Calculated properties

amorphous InGaZnO4 quenched at 270 K/ps, O atom (neighbours Ga at 1.99 Å (which has 5 O), In at 2.07 Å (5 O), In at 2.07 Å (4 O); 3.12 Å from the defect) at an O vacancy holding one H (charge +1; as H on metal; the missing O was bonded to 2 In, 1 Ga and 1 Zn; nearest metals In at 2.0 Å, Zn at 2.2 Å, In at 2.8 Å, Ga at 3.3 Å and Ga at 3.5 Å) | HSE06 on r2SCAN geometries (remark: such values missed their lab check; a learned potential made the glass; includes a lasting rearrangement of the glass) | ¹⁷O quadrupolar coupling constant C_Q 5.66 MHz | asymmetry parameter η of the electric field gradient tensor 0.44